{"formula": "FeCu₄S₄", "sg": "No. 121", "xc": "r²SCAN", "atomic volume [Å³/atom]": 16.6}
{"formula": "Sn₅GeSi₅C", "sg": "No. 8", "xc": "PBEsol", "atomic volume [Å³/atom]": 23.7}
{"formula": "ordered TiTa₀.₅Nb₀.₅Se₄", "sg": "No. 8", "xc": "PBEsol", "atomic volume [Å³/atom]": 23.6}
{"formula": "BaPtTeO₆", "sg": "No. 149", "xc": "r²SCAN", "atomic volume [Å³/atom]": 15.5}
{"formula": "YNbN₂O", "sg": "No. 26", "xc": "PBEsol", "atomic volume [Å³/atom]": 12.8}
{"formula": "Ga₅N₂P₂Sb", "sg": "No. 160", "xc": "PET-MAD-S 1.6 (machine-learned potential)", "atomic volume [Å³/atom]": 17.9}
{"formula": "ordered Si₀.₇₅Ge₀.₂₅O₂", "sg": "No. 81", "xc": "PBEsol", "atomic volume [Å³/atom]": 15.3}
{"formula": "MgLa₂Rh₃Ga₄", "sg": "No. 115", "xc": "r²SCAN", "atomic volume [Å³/atom]": 19.5}
{"formula": "Li₃Lu₃Se₅S", "sg": "No. 8", "xc": "PBEsol", "atomic volume [Å³/atom]": 20.9}
{"formula": "HfNiAl₅", "sg": "No. 123", "xc": "PBEsol", "atomic volume [Å³/atom]": 15.8}
{"formula": "Zn₃Se₂Te", "sg": "No. 9", "xc": "HSE06", "atomic volume [Å³/atom]": 25.0}
{"formula": "ordered Na₂AlScTe₂.₅Se₁.₅", "sg": "No. 8", "xc": "r²SCAN", "atomic volume [Å³/atom]": 26.0}
{"formula": "Zr4NiS8", "sg": "C2/m", "xc": "r²SCAN", "atomic volume [Å³/atom]": 20.3}
{"formula": "RbInSeS", "sg": "No. 10", "xc": "HSE06", "atomic volume [Å³/atom]": 27.1}
{"formula": "ScAg2Al3", "sg": "P6/mmm", "xc": "r²SCAN", "atomic volume [Å³/atom]": 17.8}
{"formula": "L21 ScPt₂In", "xc": "r²SCAN", "atomic volume [Å³/atom]": 17.5}
{"formula": "SmSeO₃Cl", "sg": "No. 62", "xc": "PBEsol", "atomic volume [Å³/atom]": 19.1}
{"formula": "PtRhNiAl3", "sg": "I4/mmm", "xc": "r²SCAN", "atomic volume [Å³/atom]": 13.1}
{"formula": "In₆BiSb₂Se₃", "sg": "No. 12", "xc": "PBEsol", "atomic volume [Å³/atom]": 26.3}
{"formula": "Mo₃Co₃Al₂", "sg": "No. 155", "xc": "PBEsol", "atomic volume [Å³/atom]": 13.1}
{"formula": "KNaAuAsO4", "sg": "I-4", "xc": "LDA", "atomic volume [Å³/atom]": 14.3}
{"formula": "HfRhAs", "sg": "No. 189", "xc": "r2SCAN+D3(BJ)-ATM", "atomic volume [Å³/atom]": 16.2}
{"formula": "CuAgAl₂Te₄", "sg": "No. 82", "xc": "vdW-DF-cx", "atomic volume [Å³/atom]": 29.4}
{"formula": "yttrium zirconate (Y₂Zr₂O₇)", "sg": "No. 12", "xc": "PBEsol", "atomic volume [Å³/atom]": 16.1}